Simulation summary

According to HSE06 with spin–orbit coupling, the Ga0.625Al0.375As/Hg0.25Zn0.625Mg0.125S0.5Se0.5 heterojunction, pseudomorphic on GaAs(110) has a VBO (Ga0.625Al0.375As − Hg0.25Zn0.625Mg0.125S0.5Se0.5) of 0.877 eV, a calculated energy gap of Ga0.625Al0.375As of 1.811 eV and a calculated energy gap of Hg0.25Zn0.625Mg0.125S0.5Se0.5 of 1.923 eV.
At the a dielectric-dependent hybrid with spin–orbit coupling level, the SrHfO3/PbSn0.5Hf0.5O3 heterojunction, pseudomorphic on PbSn0.5Hf0.5O3(001) shows a VBO (SrHfO3 − PbSn0.5Hf0.5O3) of -1.079 eV, a calculated energy gap of SrHfO3 of 6.438 eV and a calculated energy gap of PbSn0.5Hf0.5O3 of 3.609 eV.